Co3Sb4O6F6 (#146) by r2SCAN+U → Co-projected spin moment magnitude from a calculation with spin-orbit coupling 2.62 μ_B
U2LiK3S6 (#12) by r2SCAN+rVV10 → U-projected spin moment magnitude from a calculation with spin-orbit coupling 1.79 μ_B, total spin mag. moment incl. SO coupling 3.76 μB per formula unit
C16H12I2MnN8 (#15) by r2SCAN+rVV10 → Mn-projected spin moment magnitude from a calculation with spin-orbit coupling 4.23 μ_B, total spin mag. moment incl. SO coupling 5.00 μB per formula unit
USc2NaO6 (#146) by r2SCAN+U → U-projected spin moment magnitude from a calculation with spin-orbit coupling 0.83 μ_B, total spin mag. moment incl. SO coupling 0.93 μB per formula unit